DFT results

SCAN run on Be3P2 [P-421m] finished: calculated least direct gap = 0.21 eV
DFT-r2SCAN run on orthorhombic Mn2Pd [Cmcm] finished: largest atomic moment = 4.01 μB, magnetisation = 0.00 T, size of the spin polarisation at Fermi level = 0.00 %, lead of parallel spins over the best other order = -199 meV per magnetic atom
DFT-r2SCAN run on half-Heusler YNiBi [F-43m] finished: net moment = 0.00 μB/atom
DFT-r2SCAN run on tetragonal Bi2Tc2O7 [I-42d] finished: density = 8.34 g/cm³, cohesive energy = 4.88 eV/atom